DFT results

compound & symmetry & system & measured & theory & remark & result \\
\hline
BaSr3In4O10 & P1 & - & - & PBE & - & formation energy -2.09 eV per atom \\
ordered In$_{0.5}$Ga$_{0.5}$As$_{0.5}$P$_{0.5}$ (010) & #26 & film thickness 7.2 Å & - & AM05 & doubtful: it includes the strain energy of another functional's geometry & surface energy 0.51 J/m² \\
SnSSe & #10 & nanosheet, 5 layers thick & - & PBE0 & - & ionization energy 6.95 eV \\
GeBi$_2$Te$_4$ & #119 & - & - & r2SCAN & - & highest zone-centre vibration of the computed cell 102.4 cm⁻¹ \\
monoclinic AlNbO$_4$ (100) & - & film thickness 17.4 Å & - & PBEsol & - & ionization energy 7.69 eV \\
Ga$_6$P$_3$As$_2$Sb & #156 & S$_{As}$ center (site 1 of 2), 1/6 substitution & - & PBE & - & lattice constant a 4.037 Å; lattice constant c 19.82 Å; mean distance from the doped site to its 4 nearest neighbours 2.506 Å; change in volume per atom 0.046 % \\
V3Ta2NbC6 & P-6 & - & - & revTPSS & - & density of states within about 0.4 eV of the Fermi level 0.500 states/eV per atom \\
NbRu$_2$Al (110) & #123 & film thickness 6.5 Å & - & MS2 & doubtful: it includes the strain energy of another functional's geometry & surface energy 2.63 J/m² \\
ZnSiN$_2$ (11$\bar{2}$0) & #166 & film thickness 8.5 Å & - & PBE+D3(BJ) & - & electron affinity 4.08 eV \\
FeCl2 & P42/mnm & (100) surface, 14.8 Å film & - & PBE & not the ground state & spin polarisation near the Fermi level -100 %; largest spin moment on one atom 3.442 μB \\
ordered Mg$_{0.75}$Zn$_{0.25}$O & #10 & Cu$_{Zn}$ center, 1/4 substitution & - & PBE & - & substitution energy 2.02 eV \\
SnGe7 & P3m1 & Bi substituting for Sn, 1 in 4 & - & PBEsol & - & lattice constant a 4.103 Å; lattice constant c 13.51 Å; mean distance from the doped site to its 4 nearest neighbours 2.716 Å; change in volume per atom 1.022 % \\
InAl2P2As & P3m1 & (11-20) surface, 6.0 Å film & - & r2SCAN & - & electron affinity 4.89 eV \\
InScZnO$_4$ & #160 & - & - & PBEsol & - & computed smallest direct gap 1.861 eV \\
TiNbP$_2$ (100) & #44 & film thickness 8.3 Å & - & PBE & - & surface energy 2.41 J/m² \\
PtNi$_3$ (110) & #12 & film thickness 8.8 Å & - & LDA & - & density of states within about 0.2 eV of the Fermi level 1.716 states/eV per atom; spin polarisation near the Fermi level -71.61 %; largest spin moment on one atom 0.795 μB \\
cubic Si$_3$N$_4$ & - & - & density = 4.03 g/cm³ (γ, spinel), a = 7.8 Å (γ, powder, X-ray diffraction) & PBEsol & - & density 4.010 g/cm³; mean distance to the nearest neighbour 1.807 Å; lattice constant a 7.746 Å; mean distance from Si to its 4 nearest neighbours 1.846 Å \\
Ni2GeSi & P21 & (100) surface, 9.2 Å film & - & r2SCAN & - & work function 4.70 eV \\
ZrS2 & Pca21 & (100) surface, 12.8 Å film & - & PBEsol & - & surface energy 1.07 J/m² \\
ordered Hf$_{0.5}$Zr$_{0.5}$O$_2$ (001) & #11 & film thickness 14.3 Å & - & HSE06@PBE & doubtful: the cells may differ in a second way, such as a distortion that only some of them made, so their differences needn't come from the stated change & computed band gap 5.50 eV \\
full-Heusler VMn$_2$Al (110) & - & film thickness 4.1 Å & - & PBEsol & doubtful & mean distance to the nearest neighbour 2.369 Å; distance between the film's outermost nuclei 2.719 Å; shortest distance between two atoms 2.319 Å \\
InGaNAs & R3m & neutral Ga-on-As antisite, 28-atom cell, from the pure elements & - & optB88-vdW & doubtful: it includes the strain energy of another functional's geometry & formation energy 1.48 eV \\
Mg2CdHg2S2Te3 & Cm & (010) surface, 4.4 Å film & - & LDA & - & surface energy 0.33 J/m² \\
InSb$_3$Se$_4$Te$_2$ & - & nanosheet & - & PET-OMAD-S (machine-learned potential) & - & formation energy -0.21 eV per atom \\
M'-YTaO$_4$ & #13 & N$_{O}$ center (4-fold site), 1/16 substitution & - & WC & doubtful: it includes the strain energy of another functional's geometry & substitution energy 4.82 eV \\
ordered Sc$_{0.5}$In$_{0.5}$N & #59 & - & - & LAK & doubtful & electron effective mass 0.99 electron masses \\
BiSbTe$_3$ & #8 & nanosheet, number of layers: 1 & - & r2SCAN+D4 & - & hole mass (harmonic mean over directions) 0.446 m_e \\
Ti$_2$CoNiSi$_8$ & #65 & V$_{Ti}$ (q = 0) center, 24-site supercell & - & PBE & - & density of states within about 0.4 eV of the Fermi level 0.417 states/eV per atom \\
ordered GaP$_{0.5}$Sb$_{0.5}$ (11$\bar{2}$0) & #160 & film thickness 8.3 Å & - & r2SCAN+D3(BJ)-ATM & - & surface energy 0.65 J/m² \\
Ti$_3$VSi$_4$ & #47 & - & - & MACE-MPA-0 (machine-learned potential) & - & shear modulus (Hill average) 48.92 GPa; Young's modulus (Hill average) 131.2 GPa; Poisson's ratio (Hill average) 0.341 \\
YScInN$_3$ & #38 & - & - & r2SCAN & - & volume 15.1 Å³ per atom \\
Ga$_4$BAs$_5$ & #160 & - & - & PBE & doubtful: the k-mesh, or the interpolation on it, may be too coarse & lattice constant a 4.008 Å; lattice constant c 47.58 Å \\